trigonal Pb5HgSe3Te3 (P3m1)
functional: EV93
average electron effective mass: 0.22 m_e

triclinic As2S7 (P-1)
functional: r2SCAN+D3(BJ)
atomic volume: 24 Å³/atom

trigonal Sn2NiF6 (P-3), spin-restricted
functional: rVV10
atomic volume: 14 Å³/atom

Ag2CO3 (P21/m), +0.75% uniaxial strain along [100]
functional: r2SCAN
remark: doubtful
direction-averaged hole mass m_h (harmonic mean): 1.142 m_e

ScY6GaN8 (P3m1), on the lattice of ScIn6GaN8
functional: PBEsol
average electron effective mass: 0.36 m_e

Co2PtNi2Al5 (P4mm), P4mm order with 27% unlike pairs
functional: r2SCAN
near-Fermi-level density of states (DOS, window half-width ≈ 0.4 eV): 0.460 states/eV per atom
ΔE relative to the P4mm ordered structure (9% unlike pairs): 2.882 meV/atom

orthorhombic GaSCl (Amm2), biaxially strained by -0.75% in the (001) plane
functional: r2SCAN+D4
direction-averaged hole mass m_h (harmonic mean): 1.598 m_e
E(ε) − E(0): 0.801 meV/atom
average in-plane stress (tensile positive): -0.637 GPa

W5Se6Te4 (P-3m1), on the lattice of Pt5Se6Te4
functional: rev-vdW-DF2
near-Fermi-level density of states (DOS, window half-width ≈ 0.4 eV): 0.968 states/eV per atom

Heusler FeCo2Ge (Fm-3m), +1% biaxial strain in the (001) plane
functional: PBEsol
crystallographic density D_x: 9.029 g/cc
mean distance to the closest neighbouring atom: 2.451 Å
distance from cobalt to the closest atom in its first coordination shell: 2.451 Å
longest center-to-vertex distance in the Co coordination polyhedron: 2.451 Å
strain perpendicular to the (001) plane: -1.430 %

monoclinic MgSiAsP (Cc), 67% unlike-species pairs, P1 ordering
functional: r2SCAN
atomic volume: 22 Å³/atom

trigonal YTaN2 (P3m1), 25% unlike-species pairs, P3m1 ordering
functional: SCAN+rVV10
remark: doubtful: it includes the strain energy of another functional's geometry
energy relative to the ordered P63/mmc structure: 209.0 meV/atom

cubic Cs2HgF6 (Fm-3m)
functional: PET-MAD-S 1.6 (machine-learned potential)
ΔE_f: -2.0 eV atom⁻¹

wolframite-type MgMoO4 (P2/c)
functional: SevenNet-l3i5 (machine-learned potential)
bulk elastic modulus: 129 GPa

WMo3S6Se2 (Imm2), at 1 GPa
functional: r2SCAN+rVV10
direction-averaged hole mass m_h (harmonic mean): 0.735 m_e

NbReS4 (R3m)
functional: r2SCAN+D3(BJ)
crystallographic density D_x: 6.217 g/cc
mean distance to the closest neighbouring atom: 2.425 Å
unit cell dimension a: 3.288 Å
unit cell dimension c: 34.86 Å
average distance from the Re site to its 6 nearest neighbors: 2.392 Å

hexagonal KYbSe2 (P6_3/mmc)
functional: PBEsol
remark: 4f levels left out
G_VRH: 25.93 GPa
aggregate Young's modulus Y (VRH): 64.33 GPa
elastic stiffness constant C11: 80.14 GPa
elastic stiffness constant C12: 25.78 GPa
elastic stiffness constant C13: 22.24 GPa

trigonal CuIn2AlO5 (P3m1)
functional: LDA
near-Fermi-level density of states (DOS, window half-width ≈ 0.2 eV): 0.260 states/eV per atom

tetragonal YGa3 (I4/mmm)
functional: r2SCAN
ΔE_f: -0.5 eV atom⁻¹

monoclinic Sr2LaInTe4 (P2/m)
functional: PBEsol
remark: without LO-TO splitting
ω_max(Γ): 145 cm^-1

MgNi2Al (P4/mmm)
functional: LDA
lowest q = 0 optical phonon frequency ν_opt (minus sign if imaginary): 175.5 cm^-1

orthorhombic In4AlAs4Sb (Imm2)
functional: PBEsol
G_VRH: 26.23 GPa
aggregate Young's modulus Y (VRH): 67.92 GPa
Voigt-Reuss-Hill Poisson ratio ν_VRH: 0.295
hardness (Vickers, empirical estimate): 3.960 GPa
longitudinal wave speed c_L in a polycrystal: 4.111 km s⁻¹
v_t (polycrystal): 2.217 km s⁻¹

tetragonal Heusler Rh2CoSb
functional: r2SCAN
ΔE_f: -0.3 eV atom⁻¹

Rb4HfS4 (I-42m)
functional: HSE06
theoretical E_gap: 3.3 eV

ZnGa2S2TeSe (P1), +0.8% uniaxial strain along [001]
functional: SCAN+rVV10
strong-absorption onset (α = 10 μm⁻¹): 2.705 eV
optical reflectivity at a wavelength of 589 nm: 26.05 %
n(589 nm): 3.080
extinction coefficient k at 589 nm: 0.113
n(193 nm): 2.114
extinction coefficient k at 193 nm: 2.145